Calculated properties

Crystal, Case, Theory, Remark, Result
"dangling bond on a Ga atom bonded to three N, with H added, near the interface of Si3N4 on the polar orientations of Al0.25Ga0.75N", "in the Al0.25Ga0.75N layer, 0.6 Å from its metal-polar (0001) boundary with Si3N4 (interface 1)", DFT (r2SCAN), one site in one model; a lower structure may be missing; a form with H as a separate proton is probably lower; not checked against measurements, "H binding energy at fixed charge state q = 0 (free-atom reference, positive = bound) 3.54 eV; binding energy (BE) relative to gas-phase atomic H (EF − E_VBM = 0 in Al0.25Ga0.75N, positive means bound) 1.35 eV"
a regular Si-Si bond with added 2 Cl near the interface of nitrided SiO2 on Si(001), 1.2 Å into the Si from interface 1, HISS, one site in one model; the passivant doesn't stay bonded at the defect; not checked against measurements, "dissociation energy into 2 free Cl atoms, Fermi level at the CBM of Si 3.28 eV"
In-Ga-O in the amorphous phase (In:Ga at. ratio 2:1), "H atom (of a hydroxyl; nearest O at 0.968 and 2.29 Å; its O has In at 2.18 Å (which has 5 O), In at 2.18 Å (6 O)) at interstitial H (charge -1; as a hydroxyl; nearest metals In at 2.5 Å, In at 2.6 Å, In at 2.7 Å, Ga at 2.8 Å and Ga at 3.1 Å)", HSE06 on r2SCAN geometries, "such values missed their lab check, which had only other elements; a learned potential made the glass; metals trap two of the electrons, and in HSE06 such forms are almost never as stable as charge +1; includes a lasting rearrangement of the glass", ²H quadrupole coupling C_Q (eQV_zz/h) 0.297 MHz; quadrupolar asymmetry parameter ηQ 0.08
(111)-oriented bixbyite Y2O3 with a hydroxylated surface (bridging OH: 3.1 nm⁻²), "band of the rock of CH3 bonded to Si (the 3rd highest in wavenumber of 3 such; one mode per cell) at the reacting site after the step O-H* + SiMe3(NMe2) → O-SiMe3* + HNMe2, slab model with a cell area of 1.9 nm²", DFT-PBEsol, not checked against measurements; the product may have lower forms, out-of-plane IR intensity per cell 0.0 km/mol